DFT results

We ran r2SCAN on Sr2Hf3O8 (C2/m) and found that its band edge's slope at 300 K (valence edge at a fixed lattice) is 0.52 meV/K, its band edge's zero point shift (valence edge at a fixed lattice) is 324 meV and its band edge's shift at 300 K (valence edge at a fixed lattice) is 414 meV. When CaFe4(PO4)4 (P1) is calculated with r2SCAN+U and HSE06, the largest longitudinal e is 0.56 C/m² and the largest clamped film e31f is 0.97 C/m². When In3GaO6 (Ia-3) is calculated with r2SCAN, the strongest infrared line is 389 cm-1, the strongest infrared line's intensity is 1362 km/mol, the total infrared intensity is 6517 km/mol and the highest polar longitudinal frequency is 626 cm-1. We ran HSE06+SOC on holes in Hf(SO4)2 (Pnma) (remark: The holes are so heavy that they may hop rather than move in bands, which the calculation assumes) and found that its Seebeck coefficient at 900 K (doping 1e+18 per cm³) is 864 μV/K, its Seebeck coefficient at 900 K (doping 1e+19 per cm³) is 666 μV/K, its Seebeck coefficient at 900 K (doping 1e+20 per cm³) is 467 μV/K and its Seebeck coefficient at 900 K (doping 1e+21 per cm³) is 269 μV/K.